{"compound": "HfTaTi₂Se₈", "space_group": "Cm, No. 8", "method": "r²SCAN+D3(BJ)", "V/N [A^3/atom]": 22.8}